Computed values

When (0001)-oriented wurtzite Al0.86B0.14N between short-circuited tantalum-terminated TaN(111) electrodes (8 cation planes, ordered alloy with zigzag chains of the minority cation, rock-salt TaN strained to the film, single domain, planes counted from the interface the polarization points away from) is calculated with r2SCAN+rVV10 (remark: not checked against measurements; an interface reacted), the mean cation Bader charge in cation plane 1 is 2.35 e, the mean cation Bader charge in cation plane 2 is 2.36 e, the mean cation Bader charge in cation plane 3 is 2.36 e, the mean cation Bader charge in cation plane 4 is 2.36 e, the mean cation Bader charge in cation plane 5 is 2.36 e and the mean cation Bader charge in cation plane 6 is 2.36 e. We ran r2SCAN+rVV10 on the Pt(111)/w-Al0.67Sc0.33N(0001)/Pt(111) capacitor in short circuit (8 cation planes thick, ordered alloy with zigzag chains of the rarer cation, fcc Pt strained to fit the film, abrupt single-domain model, with Hf in place of all the outermost cations at its top interface, polarized away from the top interface, planes counted from the interface that the polarization points away from) (remark: not checked against measurements) and found that its mean cation Bader charge in cation plane 1 is 2.22 e, its mean cation Bader charge in cation plane 2 is 2.23 e, its mean cation Bader charge in cation plane 3 is 2.23 e, its mean cation Bader charge in cation plane 4 is 2.23 e, its mean cation Bader charge in cation plane 5 is 2.23 e and its mean cation Bader charge in cation plane 6 is 2.23 e. When a shorted capacitor of wurtzite Al0.67Sc0.33N (0001) between Mo(110) electrodes (8 cation planes thick, ordered alloy with zigzag chains of the rarer cation, bcc Mo strained to fit the film, abrupt single-domain model, with 1/3 N removed for each outermost cation at its top interface, polarized away from the top interface, planes counted from the interface that the polarization points away from) is calculated with r2SCAN+rVV10 (remark: not checked against measurements), the mean cation Bader charge in cation plane 1 is 1.81 e, the mean cation Bader charge in cation plane 2 is 2.22 e, the mean cation Bader charge in cation plane 3 is 2.22 e, the mean cation Bader charge in cation plane 4 is 2.22 e, the mean cation Bader charge in cation plane 5 is 2.22 e and the mean cation Bader charge in cation plane 6 is 2.22 e. When an MFM capacitor at 0 V (ferroelectric: Pca21 Hf0.5Zr0.5O2 (111), both electrodes: Rh (111)) (6 cation planes thick, ordered alloy, fcc Rh strained to fit the film, abrupt single-domain model, polarization counted from cubic fluorite, with 1 O added for each outermost cation at its top interface, polarized toward the top interface, planes counted from the interface that the polarization points away from) is calculated with r2SCAN+rVV10 (remark: not checked against measurements), the mean cation Bader charge in cation plane 1 is 2.60 e, the mean cation Bader charge in cation plane 2 is 2.67 e, the mean cation Bader charge in cation plane 3 is 2.67 e, the mean cation Bader charge in cation plane 4 is 2.67 e, the mean cation Bader charge in cation plane 5 is 2.67 e and the mean cation Bader charge in cation plane 6 is 2.66 e. When a tetragonal P4mm PbZr0.5Ti0.5O3(001) ferroelectric capacitor with Pd(001) electrodes under short-circuit boundary conditions (17 cation planes thick, ending in (Zr,Ti)O2, ordered alloy, fcc Pd strained to fit the film, abrupt single-domain model, planes counted from the interface that the polarization points away from) is calculated with r2SCAN+rVV10 (remark: not checked against measurements), the mean cation Bader charge in cation plane 1 is 2.39 e, the mean cation Bader charge in cation plane 2 is 1.41 e, the mean cation Bader charge in cation plane 3 is 2.46 e, the mean cation Bader charge in cation plane 4 is 1.40 e, the mean cation Bader charge in cation plane 5 is 2.46 e and the mean cation Bader charge in cation plane 6 is 1.40 e. When a shorted capacitor of wurtzite Al0.67Sc0.33N (0001) between Ti-ended TiN(111) electrodes (8 cation planes thick, ordered alloy with zigzag chains of the rarer cation, rock-salt TiN strained to fit the film, single domain, with Si in place of all the outermost cations at its top interface, polarized toward the top interface, planes counted from the interface that the polarization points away from) is calculated with r2SCAN+rVV10 (remark: not checked against measurements; the electrode is strained by up to 5.6%), the mean cation Bader charge in cation plane 1 is 2.15 e, the mean cation Bader charge in cation plane 2 is 2.23 e, the mean cation Bader charge in cation plane 3 is 2.23 e, the mean cation Bader charge in cation plane 4 is 2.22 e, the mean cation Bader charge in cation plane 5 is 2.22 e and the mean cation Bader charge in cation plane 6 is 2.23 e. When (001)-oriented polar orthorhombic ZrO2 (space group Pca2_1) between short-circuited (110)-oriented platinum electrodes (8 cation planes thick, fcc Pt strained to fit the film, abrupt single-domain model, polarization counted from cubic fluorite, polarized from bottom to top, with one O moved from the film's outermost layer into the electrode at the bottom interface, one per 80 Å², neutral cell, planes counted from the interface that the polarization points away from) is calculated with r2SCAN+rVV10 (remark: not checked against measurements; the electrode is strained by up to 5.3%; an electrode reconstructed; the defect may be spread over several sites), the mean cation Bader charge in cation plane 1 is 2.59 e, the mean cation Bader charge in cation plane 2 is 2.68 e, the mean cation Bader charge in cation plane 3 is 2.68 e, the mean cation Bader charge in cation plane 4 is 2.68 e, the mean cation Bader charge in cation plane 5 is 2.68 e and the mean cation Bader charge in cation plane 6 is 2.68 e. When (001)-oriented polar orthorhombic Hf0.5Zr0.5O2 (space group Pca2_1) between short-circuited (110)-oriented molybdenum electrodes (8 cation planes thick, ordered alloy, bcc Mo strained to fit the film, abrupt single-domain model, polarization counted from cubic fluorite, with Ta in place of the metal of the electrode's first plane at its top interface, polarized away from the top interface, planes counted from the interface that the polarization points away from) is calculated with r2SCAN+rVV10 (remark: not checked against measurements), the mean cation Bader charge in cation plane 1 is 2.36 e, the mean cation Bader charge in cation plane 2 is 2.67 e, the mean cation Bader charge in cation plane 3 is 2.67 e, the mean cation Bader charge in cation plane 4 is 2.67 e, the mean cation Bader charge in cation plane 5 is 2.67 e and the mean cation Bader charge in cation plane 6 is 2.67 e.